First-principles data

Task: estimate the r²SCAN result for the crystalline TaZr/HfO2 interface, interfacial oxygen 4.5 nm⁻² (remark: a learned potential made the glass; this method failed its lab check).
Answer: effective work function 3.637 eV

Task: estimate the r²SCAN result for the crystalline Ir3Re/Al2O3 interface, interfacial oxygen 7 nm⁻² (remark: a learned potential made the glass).
Answer: Φm,vac (separated metal slab) 6.313 eV and rigid work of separation 1.638 J m⁻²

Q: What does r²SCAN with hybrid band edges give for amorphous Y2Zn2O5 on GaN (remark: a learned potential made the glass)?
A: The VBO (hole barrier) is 0.873 eV.

Q: What does r²SCAN+rVV10 give for BiCuS2(100)/Bi2Ti4O11(100)?
A: The work of separation (WoS) is 0.53 J m⁻², the minimum atom–atom distance between film and substrate is 2.19 angstrom and the interface dipole Δ is 0.06 eV.

Task: estimate the HSE06+SOC result for the AlxGa1−xN (x = 0.5)/GaN interface (substrate: Al0.5Ga0.5N(0001)) (remark: this method failed a lab check: barrier for holes).
Answer: VBO (Al0.5Ga0.5N relative to GaN) -0.433 eV

Task: estimate the r²SCAN+rVV10 with HSE06 band edges result for I-42m Cu2ZnSiTe4(001) on Fm-3m MgO(100).
Answer: VBO (Cu2ZnSiTe4 relative to MgO) 2.68 eV and CBO (Cu2ZnSiTe4 relative to MgO) -3.14 eV

Task: estimate the r²SCAN+rVV10 result for CrO2(110)/Fe3Si(110).
Answer: work of separation (WoS) 3.27 J m⁻², minimum atom–atom distance between film and substrate 1.71 angstrom and ΔΦ (CrO2 relative to Fe3Si) 1.23 eV

Task: estimate the r²SCAN result for RuGa/AlN(000-1).
Answer: γ_int 2.23 J m⁻²

Q: What does HSE give for Zn substituting for Al, Ga or In at the In0.5Al0.5P/In0.5Ga0.5P(001) interface (at a coverage of 1.55 × 10¹⁴ atoms cm⁻²)?
A: The interface segregation energy with respect to a bulk-like site in In0.5Ga0.5P is 0.03 eV, the interface segregation energy with respect to a bulk-like site in In0.5Al0.5P is -0.15 eV and the site-energy difference ΔE (In0.5Al0.5P interior − In0.5Ga0.5P interior) is 0.18 eV.

Q: What does r²SCAN+rVV10 with HSE06 band edges give for a SiO2(001) [P41212]/tetragonal HfO2(001) junction?
A: The VBO (SiO2 relative to HfO2) is -0.65 eV and the CBO (SiO2 relative to HfO2) is 0.60 eV.

Q: What does r²SCAN+rVV10 give for YPt3(111)/hexagonal BN(0001)?
A: The minimum atom–atom distance between film and substrate is 2.99 angstrom and the interface dipole Δ is 0.98 eV.

Task: estimate the HSE06+SOC result for the InxGa1−xSb (x = 0.625)/InxAl1−xSb (x = 0.8125) interface (substrate: InSb(001)) (remark: a layer has next to no gap).
Answer: CBO (In0.8125Al0.1875Sb relative to In0.625Ga0.375Sb) 0.295 eV, VBO (In0.625Ga0.375Sb relative to In0.8125Al0.1875Sb) 0.148 eV, theoretical band gap of In0.625Ga0.375Sb -0.135 eV and theoretical band gap of In0.8125Al0.1875Sb 0.309 eV

Q: What does r²SCAN give for Ga-for-Si substitution at the C49-TiSi2(021)//Si(110) interface (at a coverage of 1.19 × 10¹⁴ atoms cm⁻²) (remark: an idealized interface; this method failed its lab check)?
A: The Schottky barrier height change for electrons relative to the clean interface is 0.11 eV.

Task: estimate the r²SCAN+rVV10 with HSE06 band edges result for VIr3(110) on an In4Sn3O12(100) substrate (remark: this method failed a lab check: a barrier's change between two metals on one substrate).
Answer: barrier height ΦBn -0.37 eV and barrier height ΦBp 3.15 eV

Q: What does r²SCAN+rVV10 give for anti-CdI2-type Ta2C(01−11) covered by TiAl(101)?
A: The interfacial cleavage energy is 3.96 J m⁻², the work of adhesion (limited to the metal's work of cohesion) is 3.96 J m⁻², the contact angle is 21 degrees and the vertical distance across the interface is 2.21 angstrom.

Q: What does HSE give for a cubic CdS(110)/ZnTe(110) junction (remark: this method missed its lab check)?
A: The CBO (CdS relative to ZnTe) is -1.27 eV.